Computed values

compound & system & theory & remark & shortest Xe–F bond length [angstrom] & longest Xe–F bond length [angstrom] & height above the topmost non-hydrogen atom of the adsorbate-free surface [angstrom] \\
\hline
bare α-Al2O3(0001) & Xe atom (bonded to 2 F) of intact adsorbed XeF2, coverage 0.73 per nm² & r2SCAN+rVV10 & at best metastable, as a reacted form is lower & 1.95 & 2.24 & 2.5 \\